Computed values

| Formula | Space group | Method | Atomic volume [Å^3/atom] |
|---|---|---|---|
| L12 scandium trialuminide | - | r²SCAN | 17.1 |
| TaW2MoSi8 | P2/m | LDA | 13.4 |